DFT results

With r2SCAN, we obtain for an O atom (bonded to 2 In and 1 Ga at 1.88 to 2.13 Å) in a-InGaZnO₄ at a low density of 5.53 g/cm³ (quenched, defect-free, sample ID 4) (remark: such values missed their lab check; a learned potential made the glass) a nuclear quadrupole coupling constant C_Q of ¹⁷O of 4.65 MHz and an EFG asymmetry parameter η of 0.57.